First-principles data

| crystal | space group | system | theory | remark | result |
|---|---|---|---|---|---|
| In4P3Sb | P1 | Al substituting for In (site 1 of 8), 1 in 16 | HSE06 | doubtful: it includes the strain energy of another functional's geometry | substitution energy -0.4 eV |
| YbHO2 | P21/m | - | PBEsol | - | bulk modulus 130 GPa |